compound  system  theory  remark  Pt 4f7/2 binding energy (referenced to the Fermi level, calibrated to one measured line) [eV]  binding energy offset of the platinum 4f7/2 photoemission peak from the substrate's own peak [eV]
bare Pt(111) surface  surface Pt atom (bonded to 9 Pt, and to O of the adsorbate; 0.1 Å above the adsorbate-free surface's top heavy atom; one of 3 alike) beside the adsorbed product of the step MoO2Cl2 → MoOCl2* + O*, adsorbate coverage of 0.94 per nm²  PBEsol ΔSCF on r²SCAN+rVV10 geometries  its lab check passed, but had no case like this; the program warned about the relaxation's electronic state; the product may have lower forms  71.23  0.17